{"compound": "Hf2CrSi2", "space_group": "C2/m", "system": "AFM, alternating (010) planes", "method": "MS1", "remark": "doubtful: it includes the strain energy of another functional's geometry", "energy relative to the ferromagnetic start [meV per Cr atom]": 31.83}
{"compound": "CrHfF6", "space_group": "I4/mmm", "system": "AFM, alternating (110) planes", "method": "PBEsol+SOC", "remark": "doubtful: it includes the strain energy of another functional's geometry", "energy relative to the ferromagnetic start [meV per Cr atom]": -2.17}
{"compound": "BaAgCrTe3", "space_group": "P21/m", "system": "spin-restricted", "method": "rSCAN", "remark": "doubtful: it includes the strain energy of another functional's geometry", "energy relative to the ferromagnetic start [meV per Cr atom]": 2393}